Calculated properties

Formula; Space group; Case; Method; Remark; Theoretical band gap [eV]
MnCs2Br4; I4/mmm; -; HISS; not the ground state; 4.4
CuYSe2; C2/m; -; HSE12s; -; 2.2
ordered Ga0.2Al0.8N; I-4; +3% uniaxial strain along [110], other dimensions held; DD-r²SCANH; -; 5.2
Cu3W13; Amm2; -; TM; -; 0.0